Computed values

When Zn diffusion along the Σ5(210)[001] STGB in fcc Rh is calculated with RPBE (remark: the same calculation in r2SCAN missed its lab check), the activation energy including any defect formation (along [001]) is 1.63 eV, the activation energy including any defect formation (along [1-20]) is 2.03 eV, the activation energy in the easiest direction minus the bulk's is -1.61 eV and the activation energy in the easiest direction minus the bulk's, plus the segregation energy is -1.85 eV.